harmonic transition-state theory on r2SCAN+rVV10//rev-vdW-DF2 run on RuCl₄(ad) + Al(CH₃CH(CH₂)CH₃)3(ad) → RuCl₃(ad) + Al(CH₃CH(CH₂)CH₃)3Cl(ad) on RuAl(100) (Al-terminated) (remark: the same calculation in rev-vdW-DF2 missed its lab check on barriers; a bond is so stretched that an adsorbate may be little more than its pieces; further bonds break past the saddle) finished: log10 of the reverse rate constant in s⁻¹ at 300 °C, per site at unit coverages = 8.6